Calculated properties

formula  symmetry  case  theory  crystallographic density Dx [g/cm^3]  average distance from each atom to its closest neighbor [Å]  a [Å]  lattice parameter c [Å]  mean bond length at the Mo site for 6-fold coordination [Å]  mean bond length at the Ta site for 6-fold coordination [Å]
hexagonal TaMoC2  P-6m2, hexagonal  SL with (m, n) = (4, 4)  DFT (r2SCAN)  11.41  2.216  2.980  22.77  2.211  2.256